Computed values

A15 Mo₃Ge, Mo-site Sb (SbMo), 1 out of 24 by DFT-HSE06 → density of states within about 0.4 eV of the Fermi level 0.427 states/eV per atom
Ta₃Mo₂Rh in No. 123 by DFT-PBEsol → bulk modulus 247 GPa